First-principles data

According to DFT-LDA, orthorhombic Pd6AgAl2 (space group Fmmm, orthorhombic) (remark: doubtful: it includes the strain energy of another functional's geometry) has an E_form of -0.54 eV per atom.